Calculated properties

| Formula | Symmetry | Theory | Γ_4ph/Γ_total of heat-carrying phonons at 300 K (r2SCAN, BTE) [%] | κL along the highest-κ direction at 300 K (r2SCAN, BTE) [W m-1 K-1] |
|---|---|---|---|---|
| La2S3 | Pnma | r2SCAN+rVV10 | 4 | 3.82 |